Calculated properties

An Al atom (in AlCl2; bonded to 2 Cl, and to 2 N of the surface) of the adsorbed product of the step N-H* + AlCl3 → N-AlCl2* + HCl on α-cristobalite SiO2(101) with a surface NH2 density of 4.9 nm⁻² (coverage 0.61 × 10¹⁴ cm⁻²) was studied in PBEsol ΔSCF on r2SCAN+rVV10 geometries (remark: not checked against measurements; one of several forms of this termination; the surface is metastable, as it has a lower form; the product may have lower forms), where its EB(Al 2p3/2) − EB(Al 2p3/2 of Al bonded to 3 Cl in gas-phase AlCl3) equals -3.65 eV. the initial complex formed between MoO2(OH)Cl and H2O in the gas phase before protolytic cleavage to MoO2(OH)2 and HCl (calculated as a singlet) was studied in ωB97X-D3(BJ), where its ΔS(298 K, 1 bar) relative to separated reactants equals -142.5 J/(mol K) and its net charge of the first reactant fragment from Hirshfeld population analysis equals -0.15 e. The N–N complex (NO–NO) in rutile SnO2 (P4_2/mnm) (charge 0, spin 1, about C2h symmetry, nucleus: N with 3 Sn at 2.10 to 2.11 Å, part of the defect and with the most spin, mean of 2 alike) was studied in HSE06 hybrid DFT, where its ¹⁴N principal hyperfine coupling constant (smallest in magnitude) equals -5.24 MHz, its principal component of A(¹⁴N) with the second-largest magnitude equals -5.45 MHz, its ¹⁴N HFC tensor principal value of greatest magnitude equals 56.9 MHz and its core polarisation term of the ¹⁴N isotropic HFCC equals -21.4 MHz. Pd substituting for Al (PdAl) in corundum (Al2O3) (charge 0, spin 1/2, about C1 symmetry, nucleus: Pd with 6 O at 1.98 to 2.14 Å, part of the defect and with the most spin) was studied in DD-PBE0 on HSE06 geometries (remark: transition-metal guests' couplings missed their lab check; the orbital term is left out, and may be large), where its anisotropic hyperfine parameter b for ¹⁰⁵Pd (A∥ = a + 2b) equals -40.3 MHz. Within HSE06 hybrid DFT, the In–H complex (In_Hf–H_i) in monoclinic HfO2 (lowest-energy configuration for each charge state) (remark: not checked against measurements) is found to have a lowest eigenvalue of the elastic dipole tensor in charge state 0 (positive for lattice expansion) of 2.5 eV, an intermediate principal elastic dipole component, charge 0 (sign convention: positive = expansive) of 5.6 eV and a P1 in the 0 charge state (elastic dipole principal values ordered P1 ≥ P2 ≥ P3, positive for dilatation of the crystal) of 8.6 eV. The solute Ge on the (111) surface of Cu (Fm-3m) (unreconstructed, with the A step (close-packed, with a square microfacet), on the vicinal (557) surface with terraces 12.4 Å wide, one Ge per 7.6 Å of step, with Ge in place of a top-layer Cu atom in the terrace's middle) was studied in DFT (PBEsol) (remark: converged only to about 0.04 eV), where its work function change relative to the clean surface equals 0.00 eV. the gas-phase dissociation YCp2Br → YCpBr + Cp was studied in B2GP-PLYP-D3(BJ)//ωB97X-D3(BJ) (remark: not checked against measurements), where its bond strength (BDE, 0 K) equals 4.68 eV. Within RPBE, silicon substituted for molybdenum at the (103)[010] symmetrical tilt grain boundary in C11b-structured MoSi2 (one antisite per 0.99 nm² of boundary area) (remark: not checked against measurements) is found to have an energy change on moving the solute from a substitutional site in bulk MoSi2 to the most stable segregation site of -0.94 eV. Within optB88-vdW//rev-vdW-DF2, the reaction SiH3CH3* → CH3* + SiH3* on Co/Si-terminated CoSi(100) precovered with 3.4 CH2CHCH2 per nm² (1.17 nm² cell) (remark: not checked against measurements; the layer rearranges into a higher form than its reference, and a lower one may exist) is found to have a reaction energy with each species adsorbed separately of 0.35 eV. Within HSE06 on r2SCAN geometries, an O atom (bonded to 1 Ga and 2 Zn; 3.27 Å from the defect) at an O vacancy (charge 0; the missing O was bonded to 3 Ga; nearest metals Ga at 1.5 Å, Ga at 1.9 Å, Ga at 2.2 Å, Ga at 3.1 Å and Zn at 3.4 Å) in a-Ga-Zn-O (cation ratio Ga:Zn = 2:1) (remark: such values missed their lab check; a learned potential made the glass; includes a lasting rearrangement of the glass) is found to have an electric quadrupole coupling constant C_Q of the O-17 nucleus of 4.57 MHz. Within CCSD(T)//ωB97X-D3(BJ), gaseous B(CH2tBu)Cl2 (name: dichloro(neopentyl)borane) (remark: not checked against measurements) is found to have an adiabatic EA of 0.18 eV and a vertical detachment energy of the anion of 1.20 eV. Within HSE06 hybrid DFT, the Sc–C complex (Sc_Si–C_i) in 4H-SiC (polytype 4H, quasicubic (k) Si lattice site, defect charge -2, total spin 1/2, point group ≈ Cs) is found to have a total spin population on the C atoms of 0.70 electrons, a total spin population on the Sc atoms of 0.13 electrons and a total spin population on the Si atoms of 0.17 electrons. O trapped at a vacancy of Si in NiSi (Pnma) (O next to 1 Si and 3 Ni) was studied in r2SCAN meta-GGA, where its minimum O-Si distance equals 1.73 Å, its minimum O-Ni distance equals 1.98 Å and its off-centre distance of oxygen from the closest ideal silicon site (vacated) equals 1.44 Å. The ligand transfer F* + Si(CH3)4 → CH3* + SiF(CH3)3, which hands CH3 to a top Hf atom (originally bonded to 6 F) on HfF4(-111) surface (cell area 1.78 nm²) was studied in rev-vdW-DF2//r2SCAN+rVV10 (remark: not checked against measurements), where its ΔE_ads before reaction (negative if bound) equals -0.29 eV, its overall reaction energy, separated reactants to separated products equals 0.73 eV, its ΔE_rxn (separated reactants → adsorbed products, before desorption) equals 0.34 eV and its product desorption energy equals 0.40 eV. The etch step (*Ge)(*Si)(*SiH)GeF + HF(g) → (*Si)(*SiH)GeF2 + *GeH (HF breaking the Ge-Ge back bond) on H/Si0.5Ge0.5(100)-(2×1) at a coverage of one H on each dimer atom (initial d(Ge–F) = 1.77 Å, d(Ge–Si) = 2.40 and 2.47 Å, d(Ge–Ge) = 2.44 Å at the reacting Ge, cleaved bond 2.44 Å, cell area 1.22 nm²) was studied in transition-state theory on r2SCAN+rVV10 (remark: this method missed its lab check on barriers; one random arrangement of the alloy), where its common logarithm of the rate in s⁻¹ per empty site for crossing the barrier from the gas at 1 Torr and 25 °C equals -16.1, its common logarithm of the rate in s⁻¹ per empty site for crossing the barrier from the gas at 1 Torr and 250 °C equals -8.1, its common logarithm of the rate in s⁻¹ per empty site for crossing the barrier from the gas at 1 Torr and 600 °C equals -3.6, its log base 10 of the per-second reaction rate constant of the adsorbed species at 25 °C equals -15.0, its log base 10 of the per-second reaction rate constant of the adsorbed species at 250 °C equals -3.3 and its log base 10 of the per-second reaction rate constant of the adsorbed species at 600 °C equals 3.0. Within rev-vdW-DF2//r2SCAN+rVV10, the reaction Ta(NMe2)5 → Ta(NMe2)4* + NMe2* (dissociative adsorption) on bare TiN(100) (1.16 nm² cell) (remark: not checked against measurements; the path was followed in a higher electronic state) is found to have a reaction energy relative to the separated reactants of -1.16 eV. rutile TiO2 with 1 Ti replaced by Mg and 1 oxygen vacancy in a supercell of 8 formula units (most stable candidate in the search, (101) layer of P1 symmetry locked in plane to the SnO2 lattice, rutile prototype axes) was studied in DFT-LDA (remark: not checked against measurements; for one orientation of the dopants; the film keeps a shear from its dopants' order), where its unit-cell edge length a equals 4.693 Å, its b lattice parameter equals 4.725 Å and its cell parameter along the c axis equals 2.929 Å. Au substituting for Hf (AuHf) in ZrHfO4 (Pc) (total magnetic moment 1 μB for q = 0 and 0 μB for q = -1) was studied in DD-r2SCAN, where its generalised configuration coordinate offset ΔQ between the 0 and -1 charge states equals 3.22 amu^½ Å and its ΔR_max between charge states 0 and -1 equals 0.41 Å. Within r2SCAN meta-GGA, InGaZnO4 (R3m) with Sn on 6.25% of the Zn sites (7.7×10²⁰ cm⁻³) (crystal with Ga and Zn in separate layers, periodic array of neutral dopants, at the undoped r2SCAN lattice, no spin-orbit coupling) (remark: not checked against measurements) is found to have a carrier group velocity at the Fermi surface divided by that of the pristine host band, corrected for the array's zone folding of 0.98, a spectral weight of the unfolded band at the Fermi surface of 78 %, a relative Sn weight in the band's Fermi-surface states of 4.6 % and a percentage contribution of the replaced atom to the undoped band at the Fermi level of 0.5 %. V_O near the a-ZrO2/a-Al2O3 interface (z = 0.9 Å into amorphous Al2O3, with z = 0 at interface 1) was studied in TASK (remark: one site in one model; includes a wider rearrangement of the stack; a lower structure may be missing; the same calculation in HSE06 missed its lab check), where its +2/0 CTL referenced to the VBM of amorphous ZrO2 equals 3.56 eV. Within rev-vdW-DF2, the band of the O-H stretch of weakly hydrogen-bonded OH bonded to Al (one mode per cell) at the reacting site after the step O-H* + MoO2Cl2 → O-MoO2Cl* + HCl on (OH + H)/AlN(10-10) at full coverage (one OH atop each surface Al, one H atop each surface N) (simulation cell of 0.9 nm²) (remark: the product may have lower forms) is found to have a mean internuclear distance r of the bonds taking part in the stretch of 0.975 Å. Within RPBE on rescaled r2SCAN geometries, the C interstitial (C_i) in TaB2 (P6/mmm) (in 1 bar CH4 + 1 bar H2, provided no compound precipitates) (remark: not checked against measurements; the real crystal is probably full of vacancies, unlike this ideal one) is found to have a log10 of the equilibrium concentration of dissolved C in atoms per host atom at 100 °C of -81.3, a log10 of the equilibrium concentration of dissolved C in atoms per host atom at 400 °C of -42.8 and a log10 of the equilibrium concentration of dissolved C in atoms per host atom at 800 °C of -24.6. Within r2SCAN meta-GGA, an added sulfur atom in amorphous Ti37Al27C36 (in one cell, at the most stable site, with nearby atoms Ti 2.41, Ti 2.45, Ti 2.47, Ti 2.52, Ti 2.57, Ti 2.66, Al 2.69, Ti 2.86 Å away) (remark: a most stable site has a host atom moved to another place, and a lower one may have been missed; a learned potential made the glass) is found to have a net Bader charge of the sulfur atom of -1.41 e, a rough estimate of the partial volume of sulfur of 3.2 Å^3 and a maximum host-atom displacement d_max (found for carbon) of 3.28 Å. An In atom (bonded to 4 O at 2.00 to 2.22 Å) in a-In-Ga-O (cation ratio In:Ga = 3:1) (melt-quench model no. 7, without defects) was studied in r2SCAN with semicore states (remark: such values missed their lab check, which had only other elements; a learned potential made the glass), where its C_Q(¹¹⁵In) equals -441 MHz.